r²SCAN+SOC predicts that Li₄Au (I4/m) has an average DOS within approximately ±0.4 eV of the Fermi level of 0.318 states/eV per atom. r²SCAN-L predicts that a neutral La-on-Au antisite defect (La_{Au}) in Au₄LaCa₃ (Im-3m) (32 atoms per supercell) has an average DOS within approximately ±0.4 eV of the Fermi level of 0.684 states/eV per atom. DFT-HSE06 gives a neutral Ru monovacancy (V_{Ru}) in CuRu₂Nb (P4/mmm) (32 atoms per supercell) an average DOS within approximately ±0.4 eV of the Fermi level of 0.613 states/eV per atom. DFT-HSE06 gives substitutional Li on the Zn site (Li_{Zn}) in Zn₂Cu₂Ca₃Sb₄ (P-3m1) (sublattice concentration 1/6) an average DOS within approximately ±0.4 eV of the Fermi level of 0.125 states/eV per atom. r²SCAN-L gives substitutional Mo on the Ni site (Mo_{Ni}) in normal spinel nickel(II) aluminate (sublattice concentration 1/4) an average DOS within approximately ±0.4 eV of the Fermi level of 0.407 states/eV per atom, a spin polarization around the Fermi energy of -52.57 %, a net spin magnetization integrated over the cell of 4.599 μ_B and a max. atomic spin moment ms of 1.390 μ_B. DFT-r2SCAN predicts that Cd3NiAu2 (P4/mmm) has an average DOS within approximately ±0.4 eV of the Fermi level of 0.373 states/eV per atom. DFT-r2SCAN gives CrMo₂ (P-3m1) an average DOS within approximately ±0.4 eV of the Fermi level of 0.705 states/eV per atom. r²SCAN+D3(BJ) predicts that a neutral Ag-on-In antisite defect (Ag_{In}) in Ga₂InAg (P4/mmm) (32 atoms per supercell) has an average DOS within approximately ±0.4 eV of the Fermi level of 0.361 states/eV per atom.